compound  symmetry  functional  remark  maximum spin magnetic moment on a single atom [μ_B]
bismuth ruthenium aluminum oxide (BiRu2AlO6)  R3  M06-SX  -  1.525
Cs2MnSe2  Ibam  r2SCAN meta-GGA  not the ground state  4.450